1. L12 AlPt3, under biaxial strain of -1.2% in the (001) plane: HSE06 (remark: without LO-TO splitting) highest phonon wavenumber at q = 0 (without LO–TO splitting) 227 cm⁻¹